Computed values

Compound; Case; Functional; Remark; Thermochemical threshold energy at 0 K [eV]
OH⁻ + TiCl₂(OH) fragmentation channel in DEA to gaseous TiCl₂(OH)₂; -; CCSD(T)//ωB97X-D3(BJ); "not checked against measurements; some of this molecule's thresholds have a large triples correction"; 2.73
gas-phase ion-pair formation e⁻ + TeHMe → TeH⁻ + CH3⁺ + e⁻; -; ωB97M-V//ωB97X-D3(BJ); not checked against measurements; 9.95
the gas-phase dissociative ionization e⁻ + SO2F → SO2 + F⁺ + 2 e⁻; -; r2SCAN-D4//ωB97X-D3(BJ); not checked against measurements; 19.69
the gas-phase dissociative electron attachment e⁻ + ZnCl(OtBu) → Zn(OtBu) + Cl⁻; -; B2GP-PLYP-D3(BJ)//ωB97X-D3(BJ); not checked against measurements; 0.93
the gas-phase dissociative ionization e⁻ + ClF5 → ClF4 + F⁺ + 2 e⁻; -; ωB97M-V//ωB97X-D3(BJ); not checked against measurements; 19.20
gas-phase ion-pair process e⁻ + VO(NH₂)₂ → VO(NH₂)⁺ + NH₂⁻ + e⁻; -; PBE0-D3(BJ)//ωB97X-D3(BJ); not checked against measurements; 10.89
gas-phase dissociative ionization e⁻ + RhCp(thf) → Rh(thf) + Cp⁺ + 2 e⁻; thf: tetrahydrofuran; ωB97M-V//ωB97X-D3(BJ); "not checked against measurements; a ground state's spin is unsure"; 11.72
Br⁻ production by DEA to gas-phase BBr₂ with BBr as the neutral fragment; -; CCSD(T)//ωB97X-D3(BJ); not checked against measurements; -0.64
gas-phase EI fragmentation CoF(OH) + e⁻ → [Co(OH)]⁺ + F + 2e⁻; -; CCSD(T)//ωB97X-D3(BJ); not checked against measurements; 13.43
dipolar dissociation (DD) channel e⁻ + HfH₂F₂ → H⁻ + [HfHF₂]⁺ + e⁻ (gas phase); -; CCSD(T)//ωB97X-D3(BJ); not checked against measurements; 10.39
gas-phase dissociative electron attachment e⁻ + AsCl2(SMe) → AsCl(SMe)⁻ + Cl; -; CCSD(T)//ωB97X-D3(BJ); not checked against measurements; 1.29
NH₂⁻ + Sn(NH₂)₃ fragmentation channel in DEA to gaseous Sn(NH₂)₄; -; CCSD(T)//ωB97X-D3(BJ); not checked against measurements; 2.49
gas-phase dissociative electron attachment e⁻ + BH2(iPr) → BH(iPr) + H⁻; -; ωB97M-V//ωB97X-D3(BJ); not checked against measurements; 3.72
reaction InBr₃(C₂H₄)(g) + e⁻ → InBr₃⁺(g) + C₂H₄(g) + 2e⁻; -; ωB97M-V//ωB97X-D3(BJ); not checked against measurements; 10.71
gas-phase EI fragmentation RuClBr + e⁻ → [RuBr]⁺ + Cl + 2e⁻; -; CCSD(T)//ωB97X-D3(BJ); not checked against measurements; 12.00
the gas-phase ion-pair formation e⁻ + SiMe2Et → SiMe2⁻ + C2H5⁺ + e⁻; -; CCSD(T)//ωB97X-D3(BJ); not checked against measurements; 10.13